Simulation summary

Crystal; Symmetry; System; Theory; Density of states within about 0.2 eV of the Fermi level [states/eV per atom]
calcium phosphide Ca2P; R-3m; (10-11) face, 14.2 Å film; r2SCAN meta-GGA; 0.458